Benchmark for ThCr2Si2-type HoFe2Si2

Lattice constant a. Calculations give 3.901 Å with PBEsol. Measurements give 3.901 Å (ThCr2Si2 type).